First-principles data

Q: What does B3LYP-D4/C-PCM with no outer waters give for [Co(SO$_{3}$)(H$_{2}$O)$_{5}$](aq) (octahedral, quartet, ligand bound by 1 O; ligand, in any protonation state: sulfite)?
A: The Co–ligand bond length (O donor) is 2.072 Å, the shortest Co–O(water) distance is 2.128 Å and the maximum Co–O distance to coordinated water is 2.154 Å.